(0001)-oriented β-Si₃N₄ capped with F and NH at respective areal densities of 6.0 and 6.0 per nm², etch step (*N)SiF3 + CH3F(g) → *N(CH3) + SiF4(g) (CH3F breaking the last Si-N back bond; once the site has reacted with 2 HF), 1.50 nm² supercell by transition-state theory on HSE06-D3(BJ)//r2SCAN+rVV10 with a ωB97M-V cluster correction (remark: r2SCAN+rVV10 missed its lab check on barriers) => log10(r/s⁻¹) for barrier crossing per vacant site from the gas at 1 Torr and 25 °C -50.2, log10(r/s⁻¹) for barrier crossing per vacant site from the gas at 1 Torr and 250 °C -28.1, log10(r/s⁻¹) for barrier crossing per vacant site from the gas at 1 Torr and 600 °C -16.1, common logarithm of the rate coefficient in s⁻¹ for crossing the barrier from the adsorbed state at 25 °C -45.5, common logarithm of the rate coefficient in s⁻¹ for crossing the barrier from the adsorbed state at 250 °C -21.3, common logarithm of the rate coefficient in s⁻¹ for crossing the barrier from the adsorbed state at 600 °C -8.3
amorphous GaZnO_x (Ga/Zn = 1/2), O atom (bonded to 1 Ga and 2 Zn; 2.84 Å from the defect) at an O vacancy (charge +2; the missing O was bonded to 4 Zn; nearest metals Zn at 2.2 Å, Zn at 2.6 Å, Zn at 2.8 Å, Ga at 3.1 Å and Zn at 3.3 Å) by HSE06 on r2SCAN geometries (remark: such values missed their lab check; a learned potential made the glass; includes a lasting rearrangement of the glass) => nuclear quadrupole coupling constant C_Q of ¹⁷O 5.39 MHz
single Zr_Al defect 5.4 Å beneath the Al-terminated Al₃Ti(110) surface by rev-vdW-DF2 (remark: this method missed its lab check on pure metals) => ΔE_sub (Zr from Zr(s), Al to Al(s)) 1.20 eV
O dangling bond (backed by one Si) near the interface of SiO₂ on Si(111), depth 4.2 Å in a-SiO₂ from interface 1, Fermi level at the Si valence-band maximum, referenced to H₂ molecules by HISS (remark: one site in one model; the defect moves or rebonds away from this site; its rebonding leaves an atom further out short of a bond; not checked against measurements) => defect formation energy from the H-passivated site, charge state 0 0.44 eV
yttrium at the Σ7 (321)[1̄11] symmetric tilt grain boundary in body-centered cubic molybdenum, solute coverage of one atom per 0.93 nm² by DFT (PBEsol) (remark: only its sign in r2SCAN was checked against measurements) => change in Griffith work of interfacial separation per solute atom (Rice-Wang, negative if embrittling), solute kept at the site where cleavage finds it -0.83 eV
unsupported (011) nanosheet comprising 8 cationic layers of orthorhombic Pca21-Hf₀.₅Zr₀.₅O₂, c-axis polarization, plane-by-plane Hf/Zr alternation, 1 extra F⁻ on the + surface and as many F in place of O on the − surface per 37 Å² cell by r2SCAN on r2SCAN+rVV10 geometries (remark: not checked against measurements; the bare film is only metastable) => reaction energy per pair of surface charges added to the bare film, consuming HF and releasing H₂O (negative = favorable) -3.890 eV
amorphous GaZnO_x (Ga/Zn = 1/5), random atom, no defects introduced by LAK ΔSCF on r2SCAN geometries (remark: not checked against measurements; a learned potential made the glass) => mean Ga 2p core-level binding-energy shift over 14 sites (relative to the Ga mean in the defect-free film) 0.05 eV, XPS binding-energy shift of Ga 2p from the gallium average in the defect-free film (lowest value among 14 sites) -0.30 eV, highest of 14 site-resolved gallium 2p binding-energy shifts, with the gallium mean in the defect-free film taken as zero 0.21 eV, 1σ width of the Ga 2p core-level shift (CLS) distribution for 14 sites 0.16 eV, mean O 1s core-level binding-energy shift over 56 sites (relative to the O mean in the defect-free film) 0.11 eV, XPS binding-energy shift of O 1s from the oxygen average in the defect-free film (lowest value among 56 sites) -0.53 eV
WO2 adsorbed on Si-terminated tetragonal WSi2(112) precovered with 12.1 O per nm², 1.24 nm² cell by rev-vdW-DF2 (remark: the surface itself rearranges; the layer rearranges into a higher form than its reference, and a lower one may exist; an adsorbed state may be short-lived; may include a further rebuilding of the surface) => net Bader charge of the adsorbate -1.22 e, ΔΦ (after minus before adsorption) 0.10 eV, highest harmonic vibrational frequency of the adsorbate 758 cm^-1
decomposition of surface-bound Al(CH₂CHCH₂)Cl to surface-bound AlCl and CH₂CHCH₂ on aluminum-terminated NiAl(100) by optB88-vdW//rev-vdW-DF2 (remark: this method puts whole depositions too far uphill) => ΔE_rxn (species adsorbed separately) -0.82 eV
amorphous Ga2O3, O atom (neighbours Ga at 1.87 Å (which has 4 O), Ga at 1.91 Å (4 O), Ga at 1.92 Å (3 O); 3.22 Å from the defect) at an O vacancy (charge 0; the missing O was bonded to 3 Ga; nearest metals Ga at 1.4 Å, Ga at 1.7 Å, Ga at 2.5 Å, Ga at 3.3 Å and Ga at 3.4 Å), 1 eV broadening, energy scale calibrated to ZnO's measured peak by r2SCAN with half a core hole (remark: such values missed their lab check; a learned potential made the glass) => onset energy of the oxygen K-edge NEXAFS spectrum at the 0.25 Mb level 532.36 eV, spectral centroid Ec of the oxygen K-edge absorption in the range 528 to 548 eV 539.29 eV, O K-edge NEXAFS peak position (1st of 3) 535.6 eV, O K-edge absorption peak energy (2nd of 3 peaks) 538.3 eV, O K-edge absorption peak energy (3rd of 3 peaks) 546.0 eV
an extra Co atom in densified amorphous SiO2, charge 0, mean over cells by r2SCAN+rVV10 on r2SCAN geometries (remark: not checked against measurements; the glass is a bond-switching model; an electronic state is unsure) => migration barrier over 10 Å from the lowest-energy site 1.74 eV
the reaction Ti(CH3CH(CH3)O)* → Ti(CH3CH(CH2)O)* + H* on Si/Ti-terminated Ti5Si3(0001) by rev-vdW-DF2 (remark: the program warned about an electronic state) => C-H separation at the saddle point for the dissociating bond 1.45 angstrom, magnitude of the imaginary frequency at the transition state in the rigid-slab approximation 1151 cm^-1, zero-point energy contribution to the forward activation barrier -0.18 eV